Calculated properties

a-SiO₂ with a surface OH coverage of 4.1 per nm², reaction O-H* + HfCl4 → O-HfCl3* + HCl, A = 1.45 nm², P = 10 Pa; transition-state theory on r2SCAN+rVV10 (remark: this method missed its lab check on sticking probabilities; one patch of a glass that a learned potential made; the slab has a lower form); E_a(from adsorbed state, 250 °C) in the Arrhenius rate law 0.47 eV; log10(A / s⁻¹) for the reaction from the adsorbed state at 250 °C 12.5; log10 of the forward rate constant from the adsorbed state (s⁻¹) at 250 °C 8.0; log10(k_rev/s⁻¹) at 250 °C 9.9; base-10 logarithm of the reactive sticking coefficient, 250 °C 0.0